A Bi dopant on a Ta site in TaMoS4 (R3m, rhombohedral) (on 1 of 4 sublattice sites) was studied in r2SCAN+D3(BJ), where its substitution energy equals 5.58 eV.
CsK3Te2Cl8I4 (P-4m2, tetragonal) was studied in r²SCAN, where its density equals 3.372 g/cm³, its mean distance to the nearest neighbour equals 2.919 Å, its lattice constant a equals 7.643 Å, its lattice constant c equals 10.93 Å, its mean distance from Cs to its 12 nearest neighbours equals 3.858 Å and its mean distance from K to its 12 nearest neighbours equals 3.834 Å.